Calculated properties

[r2SCAN+rVV10] spinel Mg₂GeO₄, partner: Ag(111), face: (3 1 1): work of adhesion to Ag(111) (r2SCAN+rVV10) = 1.40 J m⁻², adhesion-to-cohesion ratio for contact with silver (111) at the r²SCAN-rVV10 level = 0.60, γ_int with Ag(111) (r²SCAN+rVV10) = 1.94 J m⁻²